Calculated properties

According to r²SCAN, the (110) surface of LiTlZnSe2 [C2/m] (11.6 Å film) has a γ_surf of 0.5 J/m².

According to r²SCAN+rVV10, the (010) surface of CrPdAs [Pnma] (3.8 Å film) has a γ_surf of 1.4 J/m².

According to r²SCAN, a GaZr2(11-20) slab [P63/mmc] (thickness t = 9.6 Å) has a γ_surf of 1.7 J/m².

At the HSEsol level, a Ni2Si6Ti(10-10) slab [P-3m1] (thickness t = 9.6 Å) (remark: doubtful: it includes the strain energy of another functional's geometry) shows a γ_surf of 1.7 J/m².

According to LDA, an AgPd5(110) slab [P4/mmm] (thickness t = 11.7 Å) (remark: doubtful: it includes the strain energy of another functional's geometry) has a γ_surf of 2.0 J/m².

According to r²SCAN, a Hf2N2Se(100) slab [Immm] (thickness t = 7.1 Å) has a γ_surf of 1.6 J/m².

At the HSE06 level, the (100) surface of Ca2MgNi2 [Immm] (6.2 Å film) (remark: doubtful: it includes the strain energy of another functional's geometry) shows a γ_surf of 0.9 J/m².

According to r²SCAN, an In2MgSc3(10-10) slab [P-3m1] (thickness t = 8.6 Å) has a γ_surf of 1.3 J/m².